DFT results

At the hybrid DFT (HSE06) level, interstitial H near the Al₂O₃/In-terminated InP(001) interface (0.3 Å into the InP from interface 2, the lower cation-terminated (001) face of InP against Al2O3, bonded to 1 O at charge +1, bonded to 1 O at charge -1) (remark: one site in one model; one charge is only metastable; includes a wider rearrangement of the stack; the H stays a proton, with its electrons on the stack's own atoms; this method missed its lab check) shows a +1/0 trap level above the InP valence band edge of 1.60 eV, an Ec − E(+1/0), InP of -0.28 eV, a +1/0 trap level above the valence band edge of amorphous Al₂O₃ of 2.91 eV and a (+1/0) charge transition level below the CBM of amorphous Al₂O₃ of 2.53 eV.